Computed values

VMn₂Ge in P4/mmm, No. 123, biaxial ε∥ = +1.2%, (100) plane
functional: PBEsol
length of lattice vector c: 2.981 angstrom
calculated density: 8.258 g/cm³
mean nearest-neighbour distance: 2.464 angstrom
min. Ge–1NN distance: 2.464 angstrom
maximum distance from Ge to its first-shell neighbors: 2.499 angstrom
relative change in the (100) interplanar spacing: -0.998 %